First-principles data

| Formula | Symmetry | System | Method | Remark | Result |
|---|---|---|---|---|---|
| Sn2CuMgSb4 | I-4, No. 82 | - | DFT (PBEsol) | - | cell volume per atom 31.5 Å3/atom |
| K4Au2PBi | Amm2, No. 38 | uniaxially strained by +2% along [100], zero transverse strain | LMBJ | doubtful | hole effective mass mh* harmonically averaged over directions 1.925 mₑ |
| Zr4TiTaN6 | Amm2 | - | PET-MAD-S 1.6 (machine-learned potential) | - | cell volume per atom 11.4 Å3/atom |
| digallium pentatelluride | I4/m, No. 87 | +1.12% [001]/[100] shear strain | DFT (PBEsol) | doubtful | CBM effective mass 0.15 mₑ |
| AgRuF6 | P-31c, No. 163 | at p = 20 GPa | B1WC | - | net spin moment 0.38 Bohr magnetons per atom |
| ordered Ta1.5Nb0.5O5 | Cm, No. 8 | (001) in-plane biaxial strain of +1.6% | evGW@r2SCAN | - | calculated bandgap 3.62 eV |
| AlFeRuRe | F-43m, No. 216 | - | DFT (PBEsol) | - | cell volume per atom 13.1 Å3/atom |
| Al6In2N5As3 | P3m1, No. 156 | - | DFT (r2SCAN) | - | calculated density 4.553 g cm⁻³; average nearest-neighbor distance ⟨dNN⟩ 2.087 angstrom; cell parameter a 3.310 angstrom; lattice parameter c 26.38 angstrom; mean distance d_avg of the 4 nearest atoms from the N site 1.992 angstrom |